| compound | space group | case | method | remark | result | measured |
|---|---|---|---|---|---|---|
| MoW3Se6Te2 | - | sheet | PBE0@PBE | - | computed direct gap E<sub>g</sub>,dir 2.519 eV | - |
| Zr<sub>2</sub>Hf<sub>3</sub>S<sub>10</sub> | - | 2D sheet, +1% uniaxial strain along the shortest lattice vector | RPBE | doubtful | electron effective mass 0.55 m0 | - |
| Ca<sub>6</sub>N<sub>2</sub>PSb | #123 | - | GLLB-SC | - | electron effective mass 0.30 m0 | - |
| In<sub>2</sub>Sc<sub>2</sub>YN<sub>5</sub> | #166 | biaxially strained by +0.5% in the (11-20) plane | GGA-PBEsol | - | hole eff. mass (directional harmonic avg.) 0.414 m0; energy difference ΔE with respect to the unstrained lattice 0.656 meV per atom; mean in-plane stress (negative in compression) 1.937 GPa | - |
| MoS<sub>2</sub> | - | 2D sheet, with the lattice vectors of MoSe<sub>2</sub> | revPBE | - | EA 5.0 eV | - |
| SnZnCdO<sub>4</sub> | #26 | P = 4 GPa | PW91 | - | electron effective mass 0.15 m0 | - |
| Mo<sub>4</sub>ZrHfN<sub>6</sub> | #146 | biaxially strained by +1.6% in the (0001) plane | BLYP | - | near-Fermi-level density of states (DOS, window half-width ≈ 0.4 eV) 0.461 states/eV per atom | - |
| SnSi<sub>5</sub>C<sub>4</sub>Ge<sub>2</sub> | #156 | uniaxial strain ∥ [1-100]: -1% | GFN1-xTB (tight binding) | - | computed VBM–CBM gap 0.0 eV | - |
| NbTa<sub>3</sub>O<sub>10</sub> | #6 | - | SevenNet-l3i5 (machine-learned potential) | - | average volume per atom 14 Å^3/atom | - |
| InYN<sub>2</sub> | #129 | uniaxial strain ∥ [110]: -1.6% | HSE06@PBE | - | computed direct gap E<sub>g</sub>,dir 1.776 eV | - |
| RbCl | Pm-3m | +3% biaxial strain in the (111) plane | GGA-PBE | - | lattice parameter a 4.047 Å; density 3.036 g/cm³; ⟨d<sub>NN</sub>⟩ 3.374 Å; shortest Cl nearest-neighbour distance 3.374 Å; maximum first-shell bond length around chlorine 3.547 Å; strain along the (111) plane normal -2.603 % | unstrained RbCl (cubic, Fm-3m): density 2.8 g/cm³ (given as specific gravity) |
| In8SeSTe6 | Cmm2 | at 1 GPa | HSE03 | - | computed VBM–CBM gap 0.0 eV | - |
| MnZnSSe | #160 | - | GGA-PBEsol | - | magnetization M 0.0 μB per atom | - |
| NaH<sub>6</sub>TeO<sub>6</sub>F | #146 | uniaxial strain ∥ [0001]: -1.6% | GGA-PBE | - | average volume per atom 10 Å^3/atom | - |
| LaS | #225 | with the lattice vectors of LuS | GGA-PBE | - | near-Fermi-level density of states (DOS, window half-width ≈ 0.2 eV) 0.420 states/eV per atom; avg. Fermi velocity v<sub>F</sub> 8.804 10⁵ m/s; Voigt–Reuss–Hill shear modulus 53.66 GPa; Young's modulus (Voigt–Reuss–Hill average) 149.2 GPa; elastic constant C<sub>11</sub> 551.2 GPa; elastic constant C<sub>12</sub> 62.89 GPa | - |
| NbTi<sub>2</sub>HfSi<sub>4</sub> | #47 | - | PET-OMAD-S (machine-learned potential) | - | Voigt–Reuss–Hill shear modulus 37.07 GPa; Young's modulus (Voigt–Reuss–Hill average) 102.1 GPa; Poisson's ratio (Voigt–Reuss–Hill average) 0.377; longitudinal sound speed in the polycrystalline material 5.372 km/s; transverse elastic wave velocity in the polycrystal 2.386 km/s; Debye characteristic temperature from elastic data 323.0 K | - |
| RbNi4In6 | P-6m2 | - | r2SCAN meta-GGA | - | average volume per atom 20 Å^3/atom | - |
| BaCaSn2O6 | P4/mmm | - | revPBE | - | computed VBM–CBM gap 1.8 eV | - |
| NbPb<sub>2</sub>ScO<sub>6</sub> | #25 | - | MACE-MPA-0 (machine-learned potential) | - | enthalpy of formation -2.4 eV atom⁻¹ | - |
| Sc2AgSiN4 | P-6m2 | - | PET-MAD-S 1.6 (machine-learned potential) | without LO-TO splitting | top zone-centre optical mode 754 cm-1 | - |
| In3ScO6 | R3 | on the lattice of Y3ScO6 | GGA-PBE | - | computed direct gap E<sub>g</sub>,dir 1.594 eV | - |
| GeSi2 | Cm | +2% uniaxial strain along [010], other dimensions held | GGA-PBEsol | - | computed direct gap E<sub>g</sub>,dir 0.509 eV | - |
| PtGe | #216 | - | GGA-PBE | without LO-TO splitting | top zone-centre optical mode 220 cm-1 | - |
| NbZr3Si4 | Pmmm | - | GGA-PBE | - | density 5.651 g/cm³; ⟨d<sub>NN</sub>⟩ 2.693 Å; lattice parameter a 3.839 Å; unit-cell parameter b 4.806 Å; c-axis lattice parameter 7.628 Å; average Zr-site bond length (12 nearest neighbors) 2.955 Å | - |
| Si<sub>11</sub>GeN<sub>16</sub> | #1 | - | r2SCAN meta-GGA | - | electron effective mass 0.61 m0 | - |
| Li4AlGa3O8 | P1 | -2.4% biaxial strain in the (001) plane | r2SCAN meta-GGA | - | energy difference ΔE with respect to the unstrained lattice 6.990 meV per atom; mean in-plane stress (negative in compression) -3.863 GPa | - |
| SnSeO<sub>5</sub> | #62 | - | WC | doubtful: it includes the strain energy of another functional's geometry | enthalpy of formation -0.5 eV atom⁻¹ | - |
| Ge<sub>2</sub>SSe<sub>3</sub> | #5 | biaxially strained by +2.4% in the (001) plane | GGA-PBEsol | - | energy difference ΔE with respect to the unstrained lattice 3.327 meV per atom; mean in-plane stress (negative in compression) 0.887 GPa | - |
| OsEuC<sub>2</sub> | #63 | - | PBE+U | - | average volume per atom 16 Å^3/atom | - |
| CuAgZr<sub>2</sub>Si<sub>4</sub> | #115 | - | PET-OMat-S (machine-learned potential) | - | average volume per atom 16 Å^3/atom | - |
| Ga<sub>4</sub>NP<sub>3</sub> | #115 | +4.5% [100]/[001] shear strain | GFN1-xTB (tight binding) | - | energy difference ΔE with respect to the unstrained lattice 6.026 meV per atom; tangential stress 2.151 GPa | - |
| SnZr<sub>2</sub>HfS<sub>8</sub> | #82 | - | GGA-PBEsol | - | hole eff. mass (directional harmonic avg.) 0.527 m0 | - |